AgIn3P2Te2 in P-4m2
functional: r2SCAN+rVV10
density: 5.47 g/cm³
energy above competing phases: 25 meV/atom
cohesive energy: 3.22 eV/atom

La3BiO6 in C2/m
functional: DFT-r2SCAN
energy of formation: -3.1 eV/atom